First-principles data

With r2SCAN+rVV10, we obtain for RbCrSe₂(11-20) (space group #166) (thickness t = 5.7 Å) a work function φ of 3.56 eV.
Calculations on rhombohedral Ni₃Se₂(0001) (thickness t = 14.2 Å) with PBEsol yield a work function φ of 5.21 eV.
Calculations on a (110) thin film of CoPt₅ (film thickness ~8 Å, {100}-oriented with respect to the parent cubic axes) with HSE06 yield a work function φ of 5.40 eV.
With PBEsol, we obtain for a (101) thin film of RhSn₂ (approximately 11 Å thick) a work function φ of 4.44 eV.
With PBEsol, we obtain for the (0001) surface of Mg3YCu3 (space group P63/m) (4.4 Å film) a work function φ of 4.01 eV.
With r2SCAN, we obtain for the (100) surface of GaAl2PAs2 (space group Immm) (7.2 Å film) (remark: doubtful) a work function φ of 5.05 eV.
Calculations on Sc₄STe₅(1 0 0) (space group #12) (thickness t = 8.4 Å) with r2SCAN+SOC yield a work function φ of 4.87 eV.
Calculations on the (010) surface of Ag4CuIn (space group Amm2) (8.8 Å film) with MS-PBEl yield a work function φ of 3.94 eV.
With r2SCAN, we obtain for the (110) surface of ErAg2In (space group Fm-3m) (7.3 Å film) a work function φ of 3.67 eV.
Calculations on WCrB(1 0 0) (space group #62) (thickness t = 8.8 Å) with HSE06 yield a work function φ of 4.85 eV.
With r2SCAN, we obtain for Ta₃W₂Ru(1 1 0) (space group #123) (thickness t = 4.5 Å) a work function φ of 4.54 eV.
With HSE06, we obtain for NbCo₂(10-10) (space group #194) (thickness t = 4.1 Å) (remark: doubtful) a work function φ of 3.77 eV.
Calculations on a (101) thin film of Ti₃TaMn₂ (thickness ≈ 11 Å, indices referred to the ordered cell, Cu substituted for the outermost Mn) with HSE06 yield a work function φ of 3.90 eV.
With PBEsol, we obtain for a (110) thin film of FeSi₂ (~8 Å thick, outermost Fe replaced by Mn) (remark: doubtful) a work function φ of 4.43 eV.
With r2SCAN+rVV10, we obtain for Zr₂Co₃Si₄(1 1 0) (space group #64) (thickness t = 4.8 Å) a work function φ of 4.55 eV.
With WC, we obtain for Rb₂RuI₆(1 1 1) (space group #225) (thickness t = 6.4 Å) a work function φ of 5.28 eV.